Task: estimate the ωB97M-V//ωB97X-D3(BJ) result for gaseous SnFCl3 (name: trichlorofluorotin) (remark: not checked against measurements).
Answer: vertical ionisation energy (VIE) 12.43 eV, first adiabatic ionization energy 11.58 eV, vertical first electron affinity 1.23 eV, adiabatic electron affinity 2.49 eV and vertical detachment energy of the anion 3.62 eV

Task: estimate the PBE0-D3(BJ)//ωB97X-D3(BJ) result for gaseous ZnCl(NiPr2) (name: chloro(diisopropylamido)zinc) (remark: not checked against measurements).
Answer: vertical ionisation energy (VIE) 7.60 eV, first adiabatic ionization energy 7.37 eV, adiabatic electron affinity 0.42 eV and vertical detachment energy of the anion 1.65 eV

Task: estimate the PBE0-D3(BJ)//ωB97X-D3(BJ) result for gaseous ScCl (name: scandium monochloride) (remark: not checked against measurements; a ground state's spin is unsure; not a one-electron transition, so may not be a spectrum's first strong band).
Answer: vertical ionisation energy (VIE) 6.43 eV

Task: estimate the CCSD(T)//ωB97X-D3(BJ) result for gaseous Sb(SiH3)3 (name: tris(silyl)antimony) (remark: not checked against measurements).
Answer: vertical ionisation energy (VIE) 8.90 eV, first adiabatic ionization energy 7.85 eV, adiabatic electron affinity 0.27 eV and vertical detachment energy of the anion 1.43 eV

Q: What does B2GP-PLYP-D3(BJ)//ωB97X-D3(BJ) give for gaseous AlMe(OH) (name: hydroxo(methyl)aluminium) (remark: not checked against measurements)?
A: The vertical ionisation energy (VIE) is 7.41 eV, the first adiabatic ionization energy is 6.55 eV, the vertical first electron affinity is 0.73 eV, the adiabatic electron affinity is 0.97 eV and the vertical detachment energy of the anion is 1.19 eV.

Q: What does CCSD(T)//ωB97X-D3(BJ) give for gaseous IrO2Br (name: bromodioxoiridium) (remark: not checked against measurements)?
A: The vertical ionisation energy (VIE) is 10.20 eV, the first adiabatic ionization energy is 10.14 eV, the vertical first electron affinity is 1.93 eV, the adiabatic electron affinity is 2.48 eV and the vertical detachment energy of the anion is 2.93 eV.

Q: What does B2GP-PLYP-D3(BJ)//ωB97X-D3(BJ) give for gaseous GaOF (name: fluorooxogallium) (remark: not checked against measurements)?
A: The vertical ionisation energy (VIE) is 10.92 eV, the first adiabatic ionization energy is 10.69 eV, the vertical first electron affinity is 0.88 eV, the adiabatic electron affinity is 1.61 eV and the vertical detachment energy of the anion is 2.64 eV.

Q: What does CCSD(T)//ωB97X-D3(BJ) give for gaseous WO2(NMe2) (name: (dimethylamido)dioxotungsten) (remark: not checked against measurements)?
A: The vertical ionisation energy (VIE) is 8.59 eV, the first adiabatic ionization energy is 8.03 eV, the vertical first electron affinity is 1.60 eV, the adiabatic electron affinity is 1.80 eV and the vertical detachment energy of the anion is 1.83 eV.

Q: What does B2GP-PLYP-D3(BJ)//ωB97X-D3(BJ) give for gaseous MnMe2 (name: dimethylmanganese)?
A: The vertical ionisation energy (VIE) is 8.61 eV.

Q: What does r2SCAN-D4//ωB97X-D3(BJ) give for gaseous TiH4 (name: titanium tetrahydride) (remark: not checked against measurements)?
A: The vertical ionisation energy (VIE) is 11.02 eV, the adiabatic ionization energy (rearranged cation) is 7.54 eV, the vertical first electron affinity is 1.17 eV, the adiabatic electron affinity is 1.55 eV and the vertical detachment energy of the anion is 1.69 eV.

Task: estimate the ωB97M-V//ωB97X-D3(BJ) result for gaseous W(NH3) (name: amminetungsten) (remark: not checked against measurements).
Answer: vertical ionisation energy (VIE) 6.08 eV, first adiabatic ionization energy 6.09 eV, EA_ad (anion is a loosely bound fragment complex) 0.11 eV and vertical electron detachment energy of the weakly bound anionic fragment complex 1.31 eV

Q: What does B2GP-PLYP-D3(BJ)//ωB97X-D3(BJ) give for gaseous SiF3Cl (name: chlorotrifluorosilane)?
A: The vertical ionisation energy (VIE) is 13.28 eV, the first adiabatic ionization energy is 12.54 eV and the adiabatic electron affinity is 0.07 eV.

Task: estimate the PBE0-D3(BJ)//ωB97X-D3(BJ) result for gaseous AlBr2I (name: dibromoiodoaluminium).
Answer: vertical ionisation energy (VIE) 9.84 eV and first adiabatic ionization energy 9.67 eV

Q: What does B2GP-PLYP-D3(BJ)//ωB97X-D3(BJ) give for gaseous Mo(NtBu)Cl (name: (tert-butylimido)chloromolybdenum) (remark: not checked against measurements; spin-contaminated)?
A: The vertical ionisation energy (VIE) is 7.98 eV, the first adiabatic ionization energy is 7.32 eV, the vertical first electron affinity is 1.23 eV, the adiabatic electron affinity is 1.34 eV and the vertical detachment energy of the anion is 1.39 eV.

Q: What does r2SCAN-D4//ωB97X-D3(BJ) give for gaseous GaH(OEt) (name: ethoxohydridogallium) (remark: not checked against measurements)?
A: The vertical ionisation energy (VIE) is 8.03 eV, the first adiabatic ionization energy is 7.00 eV, the vertical first electron affinity is 0.94 eV, the adiabatic electron affinity is 1.44 eV and the vertical detachment energy of the anion is 1.85 eV.

Q: What does ωB97M-V//ωB97X-D3(BJ) give for gaseous InH3(NCMe) (name: (acetonitrile)trihydridoindium) (remark: not checked against measurements)?
A: The vertical ionisation energy (VIE) is 9.44 eV, the adiabatic ionisation energy (cation relaxes to weakly associated fragments) is 8.45 eV, the EA_ad (anion is a loosely bound fragment complex) is 0.44 eV and the vertical electron detachment energy of the weakly bound anionic fragment complex is 1.59 eV.

Task: estimate the PBE0-D3(BJ)//ωB97X-D3(BJ) result for gaseous Rh(EtCp)2 (name: bis(ethylcyclopentadienyl)rhodium) (remark: not checked against measurements).
Answer: vertical ionisation energy (VIE) 4.72 eV and first adiabatic ionization energy 4.48 eV

Q: What does B2GP-PLYP-D3(BJ)//ωB97X-D3(BJ) give for gaseous Se(iPr)Cl (name: chloro(isopropyl)selenium) (remark: not checked against measurements)?
A: The vertical ionisation energy (VIE) is 8.57 eV, the first adiabatic ionization energy is 8.47 eV, the vertical first electron affinity is 0.06 eV and the adiabatic electron affinity is 1.45 eV.

Task: estimate the ωB97M-V//ωB97X-D3(BJ) result for gaseous VCl2 (name: vanadium dichloride) (remark: not checked against measurements).
Answer: vertical ionisation energy (VIE) 9.42 eV, first adiabatic ionization energy 9.15 eV, vertical first electron affinity 1.33 eV, adiabatic electron affinity 1.56 eV and vertical detachment energy of the anion 1.77 eV

Task: estimate the PBE0-D3(BJ)//ωB97X-D3(BJ) result for gaseous hmds (name: bis(trimethylsilyl)aminyl radical) (remark: not checked against measurements).
Answer: vertical ionisation energy (VIE) 8.32 eV, adiabatic ionization energy (rearranged cation) 5.62 eV, vertical first electron affinity 1.85 eV and vertical detachment energy of the anion 2.90 eV

Q: What does ωB97M-V//ωB97X-D3(BJ) give for gaseous POF2 (name: difluorooxophosphorus) (remark: not checked against measurements)?
A: The vertical ionisation energy (VIE) is 11.36 eV, the first adiabatic ionization energy is 9.99 eV, the vertical first electron affinity is 2.50 eV, the adiabatic electron affinity is 3.36 eV and the vertical detachment energy of the anion is 3.94 eV.

Task: estimate the r2SCAN-D4//ωB97X-D3(BJ) result for gaseous MoCl(OH) (name: chloro(hydroxo)molybdenum) (remark: not checked against measurements).
Answer: vertical ionisation energy (VIE) 8.25 eV, first adiabatic ionization energy 7.80 eV, vertical first electron affinity 0.69 eV, adiabatic electron affinity 1.45 eV and vertical detachment energy of the anion 1.94 eV

Q: What does r2SCAN-D4//ωB97X-D3(BJ) give for gaseous ZrF3(OH) (name: trifluoro(hydroxo)zirconium) (remark: not checked against measurements)?
A: The vertical ionisation energy (VIE) is 12.39 eV, the first adiabatic ionization energy is 11.64 eV, the adiabatic electron affinity is 0.26 eV and the vertical detachment energy of the anion is 1.44 eV.

Task: estimate the PBE0-D3(BJ)//ωB97X-D3(BJ) result for gaseous GeCl(OH)3 (name: chlorotrihydroxygermane) (remark: not checked against measurements).
Answer: vertical ionisation energy (VIE) 11.49 eV, first adiabatic ionization energy 10.82 eV, adiabatic electron affinity 0.88 eV and vertical detachment energy of the anion 3.15 eV